[r²SCAN] orthorhombic Al9Ag2Sr3 (space group Immm): free-carrier plasma energy without interband screening = 3.17 eV, smallest principal Drude plasma energy ħω_p = 2.65 eV, ħω of the lowest plasmon = 12.89 eV, plasmonic quality factor −ε1/ε2 at 633 nm = 0.14, percentage of solar radiation absorbed by an opaque slab = 38 %, light transmittance τv of a 10 nm layer = 18 %